Simulation summary

## Sc3RhCo2 (P4/mmm)
DFT-r2SCAN results
remark: doubtful: the cells may be in different spin or electronic states, so their differences needn't come from the stated change
density of states within about 0.4 eV of the Fermi energy: 0.450 states/eV per atom

## tetragonal Cu2 Ti1 Zn1 (P4/mmm, no. 123), on the lattice of MnCu2Zn
HSE12s results
density of states within about 0.4 eV of the Fermi energy: 0.574 states/eV per atom

## trigonal ordered Hf0.8Ti0.2Se1.6Te0.4 (P3m1, no. 156)
DFT (LDA) results
density of states within about 0.4 eV of the Fermi energy: 0.296 states/eV per atom

## orthorhombic Mg3 Mo1 N3 (Cmcm, no. 63), +0.8% biaxial strain in the (001) plane
DFT-r2SCAN results
density of states within about 0.4 eV of the Fermi energy: 0.092 states/eV per atom
E_strain: 1.175 meV per atom
average in-plane stress (σ_xx + σ_yy)/2 (tensile > 0): 2.315 GPa

## monoclinic In1 La1 Se2 (Pm, no. 6)
DFT-PBEsol results
density of states within about 0.4 eV of the Fermi energy: 0.092 states/eV per atom

## tetragonal As1 C1 Hf4 (I4_1md, no. 109)
MS0 results
density of states within about 0.4 eV of the Fermi energy: 0.424 states/eV per atom

## Mn4Rh4CuIr3Si4 (P-43m)
DFT-PBEsol results
density of states within about 0.4 eV of the Fermi energy: 0.521 states/eV per atom
electron spin polarization in an energy window around E_F: 0.29 %
max. atomic spin moment m_s: 3.528 μ_B

## Y8C2BiPb3 (Amm2), +1.6% biaxial strain in the (001) plane, other dimensions held
DFT-r2SCAN results
density of states within about 0.4 eV of the Fermi energy: 0.430 states/eV per atom
E_strain: 7.078 meV per atom
average in-plane stress (σ_xx + σ_yy)/2 (tensile > 0): 2.552 GPa

## tetragonal Cu1 Ru2 Ti3 (I4/mmm, no. 139), I4/mmm order with 67% unlike pairs
MVS results
density of states within about 0.4 eV of the Fermi energy: 0.663 states/eV per atom

## trigonal C7 Ge8 Si1 (P3m1, no. 156), at 1.5 GPa
LDA+SOC results
density of states within about 0.4 eV of the Fermi energy: 0.243 states/eV per atom

## hexagonal Bi1 Fe1 Sb1 Sc3 Ti3 (P-62c, no. 190)
MVS results
density of states within about 0.4 eV of the Fermi energy: 0.590 states/eV per atom
electron spin polarization in an energy window around E_F: 43.72 %
max. atomic spin moment m_s: 2.463 μ_B

## InB2As3 (P63mc)
MN15-L results
density of states within about 0.4 eV of the Fermi energy: 0.256 states/eV per atom

## monoclinic Ag2 Co8 Ni1 (C2/m, no. 12)
DFT-HSE06 results
density of states within about 0.4 eV of the Fermi energy: 0.324 states/eV per atom
electron spin polarization in an energy window around E_F: -36.38 %
max. atomic spin moment m_s: 2.146 μ_B

## Ta11NbCr4 (Pm-3m), -1% uniaxial strain along [111]
MS-B86bl results
density of states within about 0.4 eV of the Fermi energy: 1.206 states/eV per atom

## tetragonal Au1 Cu1 Ru4 Sc6 (I4/mmm, no. 139), +4.5% shear strain between [100] and [001]
DFT-PBEsol results
density of states within about 0.4 eV of the Fermi energy: 0.492 states/eV per atom
E_strain: 5.891 meV per atom
shear stress: 2.515 GPa

## monoclinic Cr1 Rh5 V2 (Cm, no. 8)
DFT-PBEsol results
density of states within about 0.4 eV of the Fermi energy: 0.974 states/eV per atom
max. atomic spin moment m_s: 0.364 μ_B
ΔE relative to the Amm2 ordered structure (100% unlike pairs): 20.87 meV per atom

## orthorhombic N4 Nb3 O6 Zr3 (Amm2, no. 38)
DFT-HSE06 results
remark: doubtful: the average over energy may be far from the value at the Fermi level itself, and can even change the other way
density of states within about 0.4 eV of the Fermi energy: 0.149 states/eV per atom

## monoclinic C3 S2 Ti6 (C2/m, no. 12), -2% biaxial strain in the (100) plane
DFT (LDA) results
density of states within about 0.4 eV of the Fermi energy: 0.506 states/eV per atom

## triclinic Hf2 Rh3 Ru1 Zr2 (P1, no. 1)
DFT-PBEsol results
density of states within about 0.4 eV of the Fermi energy: 0.501 states/eV per atom
ΔE relative to the Amm2 ordered structure (40% unlike pairs): 26.32 meV per atom

## trigonal Ba3 Fe2 Ru1 Se9 (P-3m1, no. 164)
DFT-r2SCAN results
density of states within about 0.4 eV of the Fermi energy: 0.680 states/eV per atom
electron spin polarization in an energy window around E_F: -35.89 %
max. atomic spin moment m_s: 3.233 μ_B

## rhombohedral C3 Ge12 Si1 (R3m, no. 160)
DFT-PBEsol results
density of states within about 0.4 eV of the Fermi energy: 0.136 states/eV per atom

## Y2Co8SiGe (Immm)
MVS results
density of states within about 0.4 eV of the Fermi energy: 1.232 states/eV per atom
electron spin polarization in an energy window around E_F: -69.25 %
max. atomic spin moment m_s: 1.877 μ_B

## monoclinic Ni3 Pd3 Sn2 (P2_1/m, no. 11), +4.5% shear strain between [001] and [010]
DFT-PBEsol results
density of states within about 0.4 eV of the Fermi energy: 0.689 states/eV per atom
E_strain: 5.674 meV per atom
shear stress: 2.768 GPa

## HfRhP (Pnma), -1.5% biaxial strain in the (001) plane
DFT-r2SCAN results
density of states within about 0.4 eV of the Fermi energy: 0.186 states/eV per atom
E_strain: 8.496 meV per atom
average in-plane stress (σ_xx + σ_yy)/2 (tensile > 0): -6.159 GPa

## triclinic Cu2 Hg1 Se2 Sn1 Te2 (P1, no. 1), P1 order with 50% unlike pairs
DFT (LDA) results
density of states within about 0.4 eV of the Fermi energy: 0.303 states/eV per atom

## tetragonal Cu14 Mn1 Sn1 (P4/mmm, no. 123)
DFT (LDA) results
density of states within about 0.4 eV of the Fermi energy: 0.372 states/eV per atom
electron spin polarization in an energy window around E_F: -19.34 %
max. atomic spin moment m_s: 3.771 μ_B

## Sr4ZnCd (P4/nmm), on the lattice of Ba4ZnCd
DFT-PBEsol results
density of states within about 0.4 eV of the Fermi energy: 0.947 states/eV per atom

## tetragonal C1 Co1 Sc1 (P4_2/mmc, no. 131), no spin
DFT (LDA) results
density of states within about 0.4 eV of the Fermi energy: 0.674 states/eV per atom

## Pb4V3O10 (I4/mmm)
DFT-r2SCAN results
density of states within about 0.4 eV of the Fermi energy: 0.323 states/eV per atom
electron spin polarization in an energy window around E_F: 97.32 %
max. atomic spin moment m_s: 1.084 μ_B

## orthorhombic Co2 Ge2 Pd1 Pt1 (Amm2, no. 38), at 4.5 GPa
DFT-PBEsol results
density of states within about 0.4 eV of the Fermi energy: 0.748 states/eV per atom
max. atomic spin moment m_s: 1.174 μ_B

## Cu4AlInS6 (Cm), +1% uniaxial strain along [001]
DFT (LDA) results
density of states within about 0.4 eV of the Fermi energy: 0.509 states/eV per atom

## orthorhombic ordered YPt5In1.5Ga0.5 (Amm2, no. 38), on the lattice of Y2Pt10Al3Ga
DFT-r2SCAN results
density of states within about 0.4 eV of the Fermi energy: 0.253 states/eV per atom